First-principles data

Formula; Symmetry; Case; Functional; Substitution energy [eV]
La2Au3AgSi4; P-4m2; Pd substituting for Au (5-fold site), 1 in 12; HSE06 hybrid DFT; -1.14